First-principles data

Within r2SCAN meta-GGA, Al_Cu substitutional defect in amorphous Cu50Ta50 (averaged over sites) (remark: not checked against measurements; a learned potential made the glass; only 2 sites gave a value; sites were chosen for an easy hop of the host's atom) is found to have a solute–vacancy binding energy for an adjacent Cu vacancy (positive = attraction) of 0.11 eV and a migration barrier into a neighboring Cu vacancy of 0.71 eV.
Within transition-state theory on rev-vdW-DF2//r2SCAN+rVV10, the reaction [C4H7O2]* + Ru(EtCp)2 → EtCp* + [C4H7O2]Ru(EtCp) (Ru(EtCp)2 = bis(ethylcyclopentadienyl)ruthenium) at a full inhibitor layer of butanoic acid (bound by nPrCOOH + NH2* → C4H7O2* + NH3; 4.3 per nm²), less one molecule per cell, on a-Si3N4 with 4.3 NH2/nm² and 4.3 NH/nm² (1.16 nm² supercell, gas pressure 10 Pa) (remark: not checked against measurements; from a constrained structure, not a true saddle; its edge-sharing tetrahedra may be unusually reactive; one patch of a glass that a learned potential made; the final products' energy is unknown; the slab has a lower form; with estimated vibrations) is found to have a lg(r_net / s⁻¹) per site, competing pathways excluded, T = 150 °C of -56.3, a lg(r_net / s⁻¹) per site, competing pathways excluded, T = 250 °C of -45.8 and a lg(r_net / s⁻¹) per site, competing pathways excluded, T = 350 °C of -38.7.
Within RPBE, an unsaturated bond on a Ga atom bonded to three N atoms, close to the interface of SiO2 on the polar faces of Al0.25Ga0.75N (0.6 Å into the Al0.25Ga0.75N from interface 1, the metal face, (0001), of Al0.25Ga0.75N against SiO2, total charge 0, reaction: Ga• + HF → Ga-F + H) (remark: one path at one site in one model; the released atom ends up bonded, not free; an end point may not be fully relaxed; a doubtful saddle; no saddle lies above both ends; more than one step, with one saddle converged; not checked against measurements) is found to have a relative energy of the transition state (zero: separated neutral dangling bond and HF gas molecule) of -0.13 eV.
Within RPBE on r2SCAN+rVV10 geometries, one Al atom on a perfect, vacancy-free 1T-PtS2 ML sheet (freestanding) (remark: not checked against measurements; a trap on the path costs more to leave) is found to have an out-of-plane migration barrier through the layer from the landing site of 0.09 eV.
the reaction COH* → OH* + C* on Si-terminated TaSi2(10-12) was studied in rev-vdW-DF2, where its C-O bond length in the transition state (breaking bond) equals 1.89 Å, its magnitude of the imaginary frequency at the transition state in the rigid-slab approximation equals 388 cm⁻¹, its net Bader charge of the adsorbate at the transition state equals -2.21 e and its ZPE correction to the forward barrier equals -0.03 eV.
Within optB88-vdW//rev-vdW-DF2, the reaction AlCpI2* → AlCpI* + I* on Al/Co-terminated CoAl(110) (remark: the same calculation in rev-vdW-DF2 missed its lab check; close to its periodic image, so may depend on the cell's size; the barrier may be far too high, as the path may not begin at the reactant's lowest pose; no saddle was found on the path) is found to have an E_max of the proposed path vs. gas-phase reactant of -3.44 eV.
Within ωB97X-D3(BJ), the gas-phase silylation Ni(CH2CHCH2)Cp + SiH4 → Ni(SiH3)Cp + CH3CHCH2 is found to have a ΔS of reaction at 1 bar and 298 K of 79.5 J/(mol K) and a ΔZPE of reaction of 3.6 kJ mol⁻¹.
A S interstitial in Mo [Im-3m] (lowest-energy site, S coordinated by 6 Mo, S from H2S with H2 released) was studied in r2SCAN+rVV10 on rescaled r2SCAN geometries (remark: not checked against measurements), where its energy of solution ΔE_sol (ZPE not included) equals 4.06 eV and its E_sol incl. r2SCAN ZPE equals 4.01 eV.
a rock-salt MgO supercell with 1 of its 16 Mg atoms replaced by Be ((001) film coherently strained to TiN, space group Cm) was studied in r2SCAN+rVV10 (remark: not checked against measurements), where its fraction of O character at the top of the valence band equals 0.98, its O-projected weight of the conduction band edge equals 0.50, its Mg-projected weight of the conduction band edge equals 0.43 and its Be-projected weight of the conduction band edge equals 0.06.
wurtzite AlN with Lu on 33.3% of the cation sites ((0001) film at -1% biaxial strain, one quasi-random Al32Lu16N48 cell) was studied in HSE06 on r2SCAN+rVV10 geometries (remark: this method missed its lab check), where its calculated energy gap (counting any defect levels) equals 4.3 eV.
Within PBEsol ΔSCF on r2SCAN+rVV10 geometries, a surface O atom (bonded to Si, and to Si of the adsorbate; 0.5 Å below the adsorbate-free surface's top heavy atom; one of 2 alike) beside the adsorbed product of the step O-H* + O-Si(SiCl3)Cl2* → (O)2Si(SiCl3)Cl* + HCl (earlier: Si2Cl6 binds at O-H and loses Cl as HCl; SiCl3 = trichlorosilyl) on a-SiO2 (4.1 OH/nm²) (surface coverage 0.69 nm⁻²) (remark: its lab check passed, but had no case like this; one small patch, and a learned potential made the glass; the surface is metastable, as it has a lower form; the product may have lower forms) is found to have an O 1s core ionization energy (relative to the vacuum level of the surface with no adsorbate, calibrated using one experimental peak) of 538.15 eV and an oxygen 1s core-electron binding energy shift (ΔCEBE) from the same level in the substrate of -0.01 eV.
An O atom (bonded to 2 In and 2 Zn; 3.88 Å from the defect) at an O vacancy holding two H (charge +2; as one H on metal and a hydroxyl; the missing O was bonded to 1 Ga and 3 Zn; nearest metals Zn at 1.8 Å, Zn at 1.9 Å, Zn at 2.7 Å, Ga at 3.1 Å and In at 3.4 Å) in amorphous InGaZnO4 was studied in LAK on r2SCAN geometries (remark: such values missed their lab check; a learned potential made the glass), where its ¹⁷O quadrupolar coupling constant C_Q equals -1.56 MHz.
Within DFT-LDA, oxygen-doped wurtzite GaN (12.5% of the anion sites) with 4.17% compensating cation vacancies (fully relaxed Ga46N42O6 supercell) (remark: not checked against measurements) is found to have a longitudinal wave velocity along the c axis at constant electric displacement of 7.83 km/s.
The model's 68 O atoms bonded to two Si in the amorphous SiO2 in a stack of SiO2 on strained Si0.5Ge0.5(001) lattice-matched in plane to Si was studied in PBEsol on HSE06 geometries (remark: atoms' shifts narrowly missed their lab check; one small model of the interface; the alloy is an ordered stand-in), where its ⟨ΔEB⟩ of O 1s (initial state, zero at the mean line inside the amorphous SiO2) equals 0.04 eV, its minimum O 1s binding energy shift without final-state screening, measured from the average line inside the amorphous SiO2 equals -0.26 eV and its O 1s ΔBE_max (initial state, vs. a-SiO2 interior mean) equals 0.36 eV.
Within r2SCAN+rVV10, wurtzite AlN doped with Zn on 18.8% of cation sites and charge-compensated by vacancies on 6.25% of the N sites (no applied stress, one SQS realization with cell contents Al39Zn9N45) is found to have a mean Bader net atomic charge on aluminum of 2.49 e, a mean Bader net atomic charge on zinc of 1.02 e and a mean Bader net atomic charge on nitrogen of -2.37 e.
An In atom (neighbours O at 2.09, 2.11, 2.16, 2.18 and 2.27 Å; nearest metal Ga at 2.97 Å; 3.97 Å from the defect) at an O vacancy holding one H (charge 0; as H on metal; the missing O was bonded to 1 In, 1 Ga and 1 Zn; nearest metals In at 2.0 Å, Zn at 2.1 Å, Ga at 2.5 Å, Ga at 3.2 Å and Zn at 3.5 Å) in amorphous In-Ga-Zn oxide (In:Ga:Zn = 1:2:1) was studied in HSE06 on r2SCAN geometries (remark: a learned potential made the glass; this form is never the stable one in HSE06), where its local s spin magnetization inside the PAW sphere equals -0.002 electrons, its spin-up minus spin-down p occupancy of the atom's PAW sphere equals -0.002 electrons and its d-orbital spin population in the atom's PAW sphere equals 0.000 electrons.